Simulation summary

Within DFT-r2SCAN, a neutral vacancy on the Sb sublattice (V(Sb)) (site 2 of 6) in ordered Ga0.875Al0.125As0.25Sb0.75 (#6) (32-atom supercell, referenced to the pure elements) is found to have an E_form of 2.88 eV.
Within DFT (LDA), a (001)-oriented surface of NiAu (#129) (film thickness 20.8 Å) is found to have a density of electronic states g(E) within roughly 0.2 eV on either side of the Fermi level of 1.096 states/eV per atom, a DOS spin polarization near E_F of -57.38 %, a largest atomic spin magnetic moment of 0.472 μ_B, a magnetocrystalline anisotropy energy E_MCA (positive favors an easy axis) of 0.142 meV/atom, a MCA energy per film area (positive: easy axis, negative: easy plane) of 3.494 mJ/m² and a m_L (most magnetic element) of 0.045 μ_B.
A Hf atom occupying a Sc lattice site (Hf(Sc)) (site 2 of 5) in Sc2Te3 (#2) (site fraction 1/16) was studied in DFT-r2SCAN, where its lattice constant a equals 7.156 Å, its unit-cell parameter b equals 7.164 Å, its unit-cell edge length c equals 13.80 Å, its ⟨d⟩ from the doped site to its 6 NNs equals 2.895 Å and its change in cell volume per atom equals -0.738 %.
Within PET-MAD-S 1.6 (machine-learned potential), Sr4HgPb2 (R-3m) (remark: without LO-TO splitting) is found to have a highest-frequency Γ mode without LO–TO splitting of 112 cm^-1.
Within DFT-r2SCAN, a neutral Pu-on-Pt antisite in PuPt (Cmcm) (24-atom cell) is found to have a density of electronic states g(E) within roughly 0.4 eV on either side of the Fermi level of 1.610 states/eV per atom, a DOS spin polarization near E_F of 65.90 %, a net magnetic moment of the simulation cell (spin only) of 71.06 μ_B and a largest atomic spin magnetic moment of 6.030 μ_B.
Within DFT-HSE06, a (100)-oriented film of BaPd2Sb2 (~7 Å thick) is found to have a calculated VBM–CBM gap of 0.00 eV.
Within DFT-PBEsol, ZnGa2SnN4 (#25) is found to have an arithmetic mean of the Voigt and Reuss shear moduli of 80.11 GPa, a Young's modulus E in the Hill approximation of 206.2 GPa, a Poisson's ratio (Voigt–Reuss–Hill average) of 0.287, a polycrystalline longitudinal elastic wave velocity v_l of 6.500 km s⁻¹, a transverse wave speed c_T in a polycrystalline solid of 3.553 km s⁻¹ and a θ_D^el of 509.4 K.
A (110)-oriented surface of ScRu2Bi (#225) (film thickness 4.5 Å) was studied in HSE12s+SOC (remark: doubtful: it includes the strain energy of another functional's geometry), where its surface energy γ equals 1.64 J/m^2.